Calculated properties

Compound  Space group  Case  Method  Result
WRu3  No. 44  uniaxial strain ∥ [001]: -1.5%  DFT-r2SCAN  average DOS within approximately ±0.2 eV of the Fermi level 0.779 states/eV per atom; mean Fermi speed 4.948 10⁵ m/s; strain energy 4.667 meV/atom; uniaxial normal stress (compression negative) -6.888 GPa
PtCuAl2  Imm2  -  MS-PBEl  average DOS within approximately ±0.2 eV of the Fermi level 0.352 states/eV per atom; mean Fermi speed 7.422 10⁵ m/s